F-transfer step from adsorbed BHF2 to the Mo(111) surface, BHF2* → BHF* + F* by r²SCAN+rVV10//rev-vdW-DF2 (remark: the same calculation in rev-vdW-DF2 missed its lab check) -> activation barrier from the adsorbed reactant 0.25 eV, energy of the transition state relative to the gas-phase reactant -1.20 eV
H-transfer step from adsorbed NH2NH to the Ir(111) surface, NH2NH* → NHNH* + H* by r²SCAN+rVV10//rev-vdW-DF2 (remark: the same calculation in rev-vdW-DF2 missed its lab check) -> activation barrier from the adsorbed reactant 1.14 eV